Within r²SCAN, Cd₂MgSTe₂ in Cm is found to have a cell length a of 14.72 Å, a unit-cell parameter b of 4.458 Å and a unit cell dimension c of 6.247 Å.